Calculated properties

Al4PAs3 (space group Amm2), biaxial ε_∥ = +0.75%, (001) plane; GFN1-xTB (tight binding); E_strain: 0.598 meV atom⁻¹; mean in-plane normal stress in the tension-positive convention: 0.592 GPa
TaN (tantalum(III) nitride) (space group P6_3/mmc), biaxial ε_∥ = -4.5%, (0001) plane; PET-OMat-S (machine-learned potential); lowest zone-center optical phonon frequency (negative if imaginary): 132.7 cm^-1
TaMo2 (space group Fmmm), -0.75% biaxial strain in the (001) plane; EAM (force field); average volume per atom: 16 Å³/atom
SnGeSi2O8 (space group P2/m), +0.75% biaxial strain in the (001) plane; DFT-PBEsol; average electron effective mass: 0.29 m0